Ta4Os2NiPdSn4 (I-4); DFT-PBEsol; electron effective mass m*: 0.65 m_e